Relaxed structures from a DFT study of these cases:
- a Ge dangling bond (backed by two O and one Ge) with P in place of the Ge near the interface of GeO2 on Ge(001) (model 2)
- a Ge dangling bond (backed by two O and one Ge) near the interface of GeO2 on Ge(001) (model 2)

They can include metastable forms and reference structures, such as a clean host or a free molecule. Learned potentials proposed many of the starting structures, and made any amorphous part.

A periodic cell (Ge123H3O64P), relaxed in HSE06:
191
Lattice="11.3532 0 0 0 11.3532 0 -0.3471 0.6245 28.2975" pbc="T T T"
O 11.11 2.516 0.093
Ge 4.581 4.33 0.108
Ge 7.646 1.678 0.189
O 6.221 8.184 0.162
O 0.656 8.361 0.196
O 3.985 9.804 0.352
O 9.845 10.156 0.898
O 9.535 4.511 1.034
Ge 2.901 5.693 1.425
Ge 5.201 8.971 1.355
Ge 11.06 9.011 1.546
Ge 5.862 2.832 1.553
Ge 8.396 5.724 1.65
Ge 8.701 11.338 1.631
Ge 2.241 0.755 1.768
Ge 0.374 2.439 1.76
Ge 4.109 7.285 2.849
Ge 6.897 10.156 2.822
Ge 1.366 4.411 2.852
Ge 9.802 7.317 2.861
Ge 4.189 1.649 2.962
Ge 1.278 10.223 3.01
Ge 9.912 1.502 3.124
Ge 6.964 4.391 3.08
Ge 11.252 5.858 4.244
Ge 2.704 8.694 4.307
Ge 8.31 8.688 4.27
Ge 5.567 0.183 4.352
Ge 8.448 2.993 4.42
Ge 2.797 3.107 4.376
Ge 5.534 5.912 4.361
Ge 11.253 0.128 4.574
Ge 1.279 7.272 5.733
Ge 1.382 1.636 5.801
Ge 6.979 1.592 5.798
Ge 9.882 4.449 5.759
Ge 4.142 4.506 5.825
Ge 6.991 7.283 5.776
Ge 4.151 10.093 5.752
Ge 9.729 10.053 5.802
Ge 2.76 0.183 7.187
Ge 8.377 0.162 7.22
Ge -0.065 3.037 7.2
Ge 5.568 3.045 7.192
Ge 2.695 5.892 7.211
Ge 8.428 5.852 7.163
Ge 5.567 8.695 7.191
Ge 11.19 8.654 7.179
Ge 4.152 1.614 8.614
Ge 9.838 1.598 8.591
Ge 6.999 4.453 8.598
Ge 9.815 7.241 8.633
Ge 4.147 7.285 8.615
Ge 1.281 10.123 8.553
Ge 6.965 10.114 8.641
Ge 1.311 4.45 8.652
Ge 8.417 3.027 9.991
Ge 5.565 5.847 10.034
Ge 2.705 8.723 9.966
Ge 8.379 8.66 10.029
Ge -0.099 11.537 10.024
Ge 5.562 11.566 10.031
Ge 2.736 3.021 10.056
Ge -0.121 5.843 10.066
Ge 6.981 1.656 11.425
Ge 1.337 7.296 11.406
Ge 4.108 10.137 11.386
Ge 9.823 10.081 11.406
Ge 1.312 1.605 11.484
Ge 4.163 4.431 11.493
Ge 9.8 4.411 11.464
Ge 6.954 7.264 11.485
Ge 8.362 11.511 12.745
Ge -0.092 8.667 12.824
Ge 5.468 8.713 12.818
Ge -0.12 3.029 12.9
Ge 5.595 3.034 12.942
Ge 8.373 5.81 12.891
Ge 2.745 5.91 12.854
Ge 2.773 11.536 12.871
Ge 9.746 1.528 14.18
Ge 9.896 7.194 14.234
Ge 1.359 10.057 14.227
Ge 6.893 10.165 14.156
Ge 4.218 1.539 14.343
Ge 1.314 4.535 14.268
Ge 6.98 4.453 14.439
Ge 4.096 7.336 14.353
Ge 8.243 8.563 15.351
Ge 2.791 3.1 15.542
Ge -0.07 11.524 15.495
Ge 8.368 2.867 15.673
Ge -0.127 5.853 15.821
Ge 5.836 6.282 15.762
Ge 2.645 8.69 15.826
Ge 5.635 11.455 15.829
O 7.12 7.433 16.099
H 3.624 3.946 16.515
Ge 1.196 1.785 16.758
O 8.792 9.394 16.798
Ge 10.088 3.983 16.962
Ge 4.035 10.131 17.235
Ge 10.325 10.104 17.217
Ge 7.144 1.466 17.255
Ge 1.01 7.486 17.32
O 5.26 6.225 17.447
O 0.049 2.922 17.507
O -0.05 8.8 17.892
O 6.016 2.619 18.073
Ge 2.597 0.568 18.323
O 9.251 4.285 18.488
O 4.608 8.955 18.467
O 9.823 11.265 18.494
O 1.626 6.673 18.777
Ge 5.329 7.391 18.761
O 3.368 2.031 19.004
O 7.467 10.465 18.989
P 8.417 11.768 19.056
Ge 5.013 2.355 19.468
O 6.85 7.812 19.543
O 1.557 11.076 19.465
O 4.468 6.446 19.964
Ge 9.904 4.199 20.094
O 5.49 0.844 20.205
O 10.802 5.689 20.335
Ge 1.182 5.915 20.297
Ge 7.339 9.294 20.301
O 10.932 2.825 20.423
O 1.914 4.32 20.54
O 5.169 3.641 20.609
O 8.904 9.104 21
O 8.54 3.932 21.125
Ge 5.082 5.292 21.118
Ge 1.147 11.289 21.139
Ge 1.015 3.058 21.385
O 10.808 11.056 21.412
O 1.774 1.51 21.584
O 6.375 10.006 21.574
O 1.637 6.891 21.669
O 6.609 5.824 21.751
Ge 5.727 11.607 21.814
O 1.925 9.99 21.968
Ge 9.782 9.95 22.265
Ge 7.915 4.895 22.419
O 3.956 5.383 22.442
O 4.038 8.287 22.391
O 6.53 1.508 22.685
Ge 3.055 6.845 22.682
O 4.304 11.274 22.75
O 9.229 5.905 22.931
Ge 3.375 9.827 22.879
O 0.555 3.605 22.972
O 10.399 8.592 23.154
O 8.804 10.951 23.309
O 7.385 3.947 23.77
Ge 9.355 7.372 23.844
O 7.71 7.968 24.01
Ge 6.726 2.396 24.166
O 0.634 11.038 24.243
O 2.716 6.897 24.397
H 1.346 10.399 24.422
Ge 0.936 3.29 24.637
O 2.939 9.688 24.582
O 2.586 2.737 24.759
Ge 8.48 11.247 24.997
O 7.872 1.525 25.145
O 5.346 2.76 25.15
O 10.217 7.079 25.31
O -0.085 2.12 25.428
O 0.684 4.823 25.386
Ge 3.372 8.18 25.392
O 5.121 8.189 25.393
Ge 6.833 8.517 25.421
O 7.173 10.228 25.568
Ge 0.131 11.766 25.736
Ge 3.825 2.746 25.974
O 9.864 11.157 26.06
Ge 10.768 5.692 26.18
O 9.379 4.693 26.546
O 7.528 7.586 26.719
O 2.531 8.124 26.899
O 3.82 1.314 26.983
O 3.542 4.138 26.994
O 1.271 11.359 26.999
H 6.638 1.818 27.209
O 0.163 6.354 27.598
O 5.343 6.119 27.68
Ge 2.674 11.789 27.993
Ge 9.174 3.873 28.082
Ge 1.309 7.593 28.071
Ge 6.613 7.239 28.166
